{"compound": "Na2RuBr6", "space_group": "Fm-3m", "method": "LAK", "theoretical band gap [eV]": 0.00}